[r2SCAN+rVV10] clean NiSi(010) (Pnma setting, b the shortest axis), surface Si atom (bonded to 4 Ni and Si, and to Sn of the adsorbate; 0.1 Å above the adsorbate-free surface's top heavy atom) beside intact adsorbed Sn(NMe2)4, 0.44 nm⁻² coverage (remark: the thin slab distorts; the surface is metastable, as it has a lower form; at best metastable, as a reacted form is lower): minimum Si–Ni bond length = 2.32 Å, maximum Si–Ni bond length = 2.42 Å, d(Si–Si) = 2.47 Å, Si(surface)-Sn(adsorbate) bond distance = 2.70 Å